Computed values

formula  space group  system  theory  remark  result
La2Zn3P4  No. 164  -  r²SCAN+rVV10  -  density 5.05 g/cm³; energy above competing phases 24 meV/atom; cohesive energy 4.05 eV/atom; states at Fermi level 0.04 per eV per atom
MgCoSiO4  Pnma  double counting: following, bands: pbesol, kelvin: 600  PBEsol+DMFT at 600 K, paramagnetic  -  gap of the paramagnet by DMFT 4.0 eV; paramagnet's largest lasting local moment along one axis by DMFT 2.90 μB; largest instantaneous local moment along one axis by DMFT 2.91 μB
Ga4Bi3As  No. 215  -  G0W0@HSE06 with spin-orbit coupling  -  inversion energy by G0W0 (negative if inverted) -1.17 eV; margin of the class by G0W0 1.17 eV; lasting inversion energy by G0W0 0.00 eV
Sr2WO5  No. 14  -  DFT (r2SCAN)  -  energy of formation -2.8 eV per atom
BeH(BH4)  No. 24  -  DFT (r2SCAN)  -  mass that the first step gives off as H2 8.78 %
LaGaWO6  No. 59  -  DFT (r2SCAN)  -  volume 13 Å³ per atom
ZnAl2O4 spinel (311) surface  -  -  DFT (r2SCAN)  may be polar  surface energy 2.0 J/m²
SrSn2  R-3m  -  r²SCAN+rVV10  -  shear modulus 25 GPa; Young's modulus 62 GPa